We ran DFT-LDA on an atomically thin sheet of zirconium(II) iodide (ZrI2) and found that its EA is 3.66 eV.
We ran HSE06 hybrid DFT on BiSb3Si6S18 (P3) (remark: doubtful: the cell and its end members may not have kept one structure) and found that its mixing energy relative to Bi2Si3S9 and Sb2Si3S9 in the P63/m structure is 1.075 meV/atom.
We ran r²SCAN+rVV10 on V substituting for Nb (site 1 of 2) in Nb2WMoSe8 (P3m1) (1 in 8) and found that its DOS near EF (about ±0.4 eV) is 0.209 states/eV per atom, its spin polarisation in the vicinity of the Fermi level is -16.66 % and its largest on-site spin moment is 1.516 Bohr magnetons.
We ran r2SCAN meta-GGA on the (10-10) surface of PbSnSSe (R-3m) (6.0 Å film) and found that its average nearest-neighbor distance is 2.690 Å, its extent of the slab's atomic coordinates along the surface normal is 7.823 Å and its separation of the closest pair of atoms is 2.434 Å.
When a substitutional Sc impurity at the Ti site in TiHf2SiC4 (P3m1) (substitution level 1/4) is calculated with MS-B86bl, the total spin moment ms of the cell is 0.991 Bohr magnetons and the largest on-site spin moment is 0.118 Bohr magnetons.
We ran HSE06 hybrid DFT on a neutral N vacancy in CaAsN (P21/m) (48-atom cell) (remark: doubtful: the cell isn't fully relaxed) and found that its calculated E_gap (HOMO-LUMO) is 0.000 eV.
We ran DFT (PBEsol) on the L12 Ir3Ti(311) surface (Pm-3m) (film thickness 4.6 Å) and found that its DOS near EF (about ±0.2 eV) is 1.162 states/eV per atom.
We ran HSE06 hybrid DFT on Nb substituting for V (14-fold site) in V8W (I4/mmm) (1 in 24) and found that its DOS near EF (about ±0.4 eV) is 1.019 states/eV per atom.
We ran DFT (PBEsol) on the HfBa2O4(001) surface (I4/mmm) (film thickness 6.7 Å) and found that its specific surface energy is 0.59 J/m^2.
We ran r2SCAN meta-GGA on the AgCsTeCl6(11-20) surface (P312) (film thickness 3.5 Å) (remark: doubtful: it includes the strain energy of another functional's geometry) and found that its specific surface energy is 0.23 J/m^2.
We ran GAM on the Sn5Ag(100) surface (Cmmm) (film thickness 10.0 Å) (remark: doubtful) and found that its DOS near EF (about ±0.2 eV) is 0.409 states/eV per atom.
We ran TASK on the Cr2As(001) surface (P4/nmm) (film thickness 18.7 Å) (remark: doubtful) and found that its net magnetic moment μ is 1.07 Bohr magnetons per atom.
We ran PET-OMat-S (machine-learned potential) on PtNiAgAl3 (P3m1) and found that its C44 is 54.05 GPa, its Poisson's ratio (Voigt–Reuss–Hill average) is 0.346, its polycrystalline longitudinal sound velocity is 4.617 km/s, its transverse sound velocity vt of the polycrystalline aggregate is 2.242 km/s and its Debye temperature from elastic wave velocities is 305.0 K.
We ran r2SCAN meta-GGA on the Al4NiIr2Ru(110) surface (P4mm) (film thickness 4.2 Å) and found that its E_vac − EF is 4.90 eV.
When Pb2SrI2Br4 (Pm) is calculated with rVV10, the mean bond length at the Br site for 3-fold coordination is 3.090 Å and the mean bond length at the I site for 3-fold coordination is 3.273 Å.
When Mg2Ba4AsO5 (P1) (distant dopant pair) is calculated with r2SCAN meta-GGA, the closest separation of the As atom pair is 2.506 Å.
We ran DFT (PBEsol) on the Ga2AgLa2(100) surface (P4/mbm) (film thickness 7.1 Å) and found that its E_vac − EF is 3.01 eV.
When a substitutional Sb impurity at the Sn site in SnCoMg2 (P63/mmc) (substitution level 1/8) is calculated with MACE-MPA-0 (machine-learned potential), the substitution energy is -0.21 eV.
When a neutral Ge vacancy (12-fold site) in Sc10Ge4N3 (I4/mmm) (calculated in a cell of 34 atoms) is calculated with OFR2, the DOS near EF (about ±0.4 eV) is 0.689 states/eV per atom.
We ran DFT (PBEsol) on a substitutional Ti impurity at the Hf site in Hf2Ge (I4/mcm) (substitution level 1/16) and found that its DOS near EF (about ±0.4 eV) is 0.465 states/eV per atom.
We ran EAM (force field) on Pd2Pt3Fe4 (C2/m) and found that its shear modulus (VRH average) is 59.34 GPa, its modulus of elasticity (Hill average) is 163.1 GPa, its Poisson's ratio (Voigt–Reuss–Hill average) is 0.374, its polycrystalline longitudinal sound velocity is 4.532 km/s, its transverse sound velocity vt of the polycrystalline aggregate is 2.033 km/s and its Debye temperature from elastic wave velocities is 289.4 K.
When the (11-20) surface of Hf2Ta2C3 (R3m) (6.4 Å film) is calculated with r2SCAN meta-GGA, the specific surface energy is 3.30 J/m^2.
When a substitutional Ag impurity at the Sn site in SnGe3SeTe3 (Pm) (substitution level 1/4) is calculated with PET-OMat-S (machine-learned potential), the substitution energy is 0.40 eV.
We ran rVV10 on Ta3TeI7 (P63mc) and found that its harmonic mean of the directional hole effective masses is 4.799 mₑ.
We ran r2SCAN meta-GGA on the NbScB3(001) surface (Cmcm) (film thickness 10.9 Å) and found that its specific surface energy is 3.31 J/m^2.
When the Ga2InPtLa(100) surface (P4/nmm) (film thickness 8.8 Å) is calculated with HSE06 hybrid DFT, the DOS near EF (about ±0.2 eV) is 0.448 states/eV per atom.
When the BaTeSe2(001) surface (C2/c) (film thickness 10.8 Å) is calculated with DFT (PBEsol), the ionization potential is 4.80 eV.
When Sc6GeS5 (C2/m) is calculated with DFT (PBEsol), the DOS near EF (about ±0.4 eV) is 0.436 states/eV per atom.
When a neutral S vacancy (site 2 of 3) in BaSbGaS4 (P21/m) (28-atom supercell, referenced to the pure elements) is calculated with DFT (PBEsol), the defect formation energy is 1.74 eV.
When Sn2HfSiO8 (I-4m2) is calculated with HSE12, the calculated widest band gap in the vicinity of the Fermi level is 4.735 eV and the calculated E_gap (HOMO-LUMO) is 4.735 eV.
We ran vdW-DF-cx on Rb substituting for Sr in rock-salt SrO (Fm-3m) (1 in 16) and found that its total spin moment ms of the cell is 0.996 Bohr magnetons and its largest on-site spin moment is 0.138 Bohr magnetons.
We ran MS-PBEl on a substitutional Ta impurity at the Al site (6-fold site) in delta-Al3Pd2 (substitution level 1/27) (remark: doubtful: it includes the strain energy of another functional's geometry) and found that its substitution energy is 2.57 eV.